Computed values

GePbSi2C3Sn in #8
functional: DFT (PBEsol)
energy of formation: 0.6 eV per atom

Co-Pt compound CoPt8 in #139
functional: r2SCAN+rVV10
energy of formation: -0.1 eV per atom

CoMo3 in Immm
functional: r2SCAN meta-GGA
volume: 15 Å³ per atom

fluorite-type CrO2 in Fm-3m
functional: rSCAN
net moment: 0.7 μB per atom
experiment: CrO2 (tetragonal, P42/mnm): saturation moment per atom 0.667 μB (low temperature)

LaAgAuSi2 (lanthanum silver gold silicide) in #22
functional: HSE06 hybrid DFT
calculated band gap: 0.0 eV

Sc-Au-Pt compound Sc3Au2Pt in #123
functional: HSE06 hybrid DFT
remark: doubtful: it includes the strain energy of another functional's geometry
energy of formation: -1.0 eV per atom

Ga2Cs2As2O in #12
functional: r2SCAN meta-GGA
remark: without LO-TO splitting
top optical phonon: 639 cm⁻¹

oxygen difluoride in #141, at p = 2 GPa
functional: r2SCAN+D3(BJ)
lowest optical phonon at the zone centre (negative if imaginary): 17.63 cm⁻¹